crystal  symmetry  case  theory  remark  ²⁷Al Fermi contact coupling A_iso [MHz]  ²⁷Al anisotropic hyperfine constant b (A∥ = a + 2b) [MHz]
aluminum nitride  -  nitrogen–aluminum divacancy (VN–VAl), charge -1, spin 1/2, about Cs symmetry, nucleus: Al with 4 N at 1.85 to 1.91 Å, 3.03 Å from the atom with the most spin, mean of 2 alike  HSE06  the isotropic part lacks core polarization  11.1  0.94
silicon  -  substitutional Zn atom neighboring a substitutional Al atom (ZnSi–AlSi), charge 0, spin 1/2, about Cs symmetry, nucleus: Al with 3 Si at 2.40 to 2.41 Å and 1 Zn at 2.88 Å, part of the defect, 4.02 Å from the atom with the most spin  PBEsol on HSE06 geometries  the cell is far too small for this state; the isotropic part lacks core polarization  -1.92  2.33
alpha-alumina  R-3c, No. 167  substitutional N on the O site neighboring substitutional C on the Al site (NO–CAl), charge -1, spin 1/2, about C1 symmetry, nucleus: Al with 6 O at 1.75 to 2.12 Å, 3.15 Å from the atom with the most spin  HSE06  this charge is never the stable one; the isotropic part lacks core polarization  17.5  1.40
monoclinic IGZO  P2/m, No. 10  interstitial O neighboring substitutional Al on the Zn site (O_i–Al_Zn), Ga and Zn ordered in rows, charge 0, spin 1/2, about C1 symmetry, nucleus: Al with 5 O at 1.79 to 1.87 Å, part of the defect, 1.79 Å from the atom with the most spin  DD-PBE0 on HSE06 geometries  this charge is never the stable one; the isotropic part lacks core polarization  -29.1  -0.88